First-principles data

| compound | space group | theory | unscreened free-electron (Drude) plasma energy [eV] | lowest unscreened intraband plasma energy over electric-field directions [eV] | lowest volume plasmon energy E_p [eV] | total solar absorptance of an opaque surface [%] | luminous transmittance T_lum for a 10 nm thin film [%] | spectral width of the hyperbolic regime [eV] |
|---|---|---|---|---|---|---|---|---|
| NdSb2 (neodymium diantimonide) | Cmce | r2SCAN+rVV10 | 3.84 | 0.99 | 15.25 | 46 | 36 | 0.56 |
| CuCa2Ge3 | Fmmm | DFT-r2SCAN | 2.06 | 1.61 | 14.00 | 56 | 20 | 0.00 |